DFT results

Within ωB97M-V//ωB97X-D3(BJ), gaseous S(OH)(OEt) (name: ethoxo(hydroxo)sulfur) is found to have a S 3p character of the orbital vacated on vertical ionization of 79 %, an O 2p character of the orbital vacated on vertical ionization of 14 % and a root-mean-square radius of the orbital emptied on vertical ionisation of 1.4 Å.
Within ωB97M-V//ωB97X-D3(BJ), gaseous BBr2(SH) (name: dibromo(sulfanyl)borane) is found to have a S 3p character of the orbital vacated on vertical ionization of 70 %, a Br 4p character of the orbital vacated on vertical ionization of 28 % and a root-mean-square radius of the orbital emptied on vertical ionisation of 1.9 Å.
Within ωB97M-V//ωB97X-D3(BJ), gaseous WF5(SH) (name: pentafluoro(sulfanyl)tungsten) is found to have a S 3p character of the orbital vacated on vertical ionization of 80 %, a F 2p character of the orbital vacated on vertical ionization of 9 %, a W 5d character of the orbital vacated on vertical ionization of 9 % and a root-mean-square radius of the orbital emptied on vertical ionisation of 1.5 Å.
gaseous Et2S (name: diethyl sulfide) was studied in ωB97M-V//ωB97X-D3(BJ), where its S 3p character of the orbital vacated on vertical ionization equals 87 %, its H 1s character of the orbital vacated on vertical ionization equals 6 %, its C 2p character of the orbital vacated on vertical ionization equals 5 % and its root-mean-square radius of the orbital emptied on vertical ionisation equals 1.5 Å.
gaseous Ga(SH)3 (name: tris(sulfanyl)gallium) was studied in ωB97M-V//ωB97X-D3(BJ), where its S 3p character of the orbital vacated on vertical ionization equals 99 % and its root-mean-square radius of the orbital emptied on vertical ionisation equals 2.1 Å.
gaseous ZnMe(SMe) (name: (methanethiolato)(methyl)zinc) was studied in ωB97M-V//ωB97X-D3(BJ), where its S 3p character of the orbital vacated on vertical ionization equals 92 %, its H 1s character of the orbital vacated on vertical ionization equals 5 % and its root-mean-square radius of the orbital emptied on vertical ionisation equals 1.5 Å.
Within ωB97M-V//ωB97X-D3(BJ), gaseous AuS (name: gold monosulfide) is found to have a S 3p character of the orbital vacated on vertical ionization of 90 %, an Au 5d character of the orbital vacated on vertical ionization of 9 % and a root-mean-square radius of the orbital emptied on vertical ionisation of 1.5 Å.
gaseous GaCl2(StBu) (name: (tert-butanethiolato)dichlorogallium) was studied in ωB97M-V//ωB97X-D3(BJ), where its S 3p character of the orbital vacated on vertical ionization equals 84 %, its C 2p character of the orbital vacated on vertical ionization equals 4 %, its Ga 4p character of the orbital vacated on vertical ionization equals 4 % and its root-mean-square radius of the orbital emptied on vertical ionisation equals 1.6 Å.